At the HSE06 level, Cs₂NaAsBr₂Cl₄ (space group I4/mmm) (remark: doubtful: the cell and its end members may not have kept one structure) shows an energy of mixing ΔE_mix (reference states: Cs₂NaAsBr₆ and Cs₂NaAsCl₆, both in space group Fm-3m) of 4.993 meV atom⁻¹.
According to r2SCAN+D3(BJ), Cs2NaAsBr5Cl (space group I4mm) (remark: doubtful: it includes the strain energy of another functional's geometry) has an energy of mixing ΔE_mix (reference states: Cs₂NaAsBr₆ and Cs₂NaAsCl₆, both in space group Fm-3m) of 2.334 meV atom⁻¹.